{"formula": "Al4RhRu3", "sg": "P4/mmm", "xc": "AM05", "remark": "doubtful", "density of states within about 0.4 eV of the Fermi level [states/eV per atom]": 0.585}
{"formula": "Ba4Bi5PbSn", "sg": "Pm", "xc": "AM05", "density of states within about 0.4 eV of the Fermi level [states/eV per atom]": 0.507}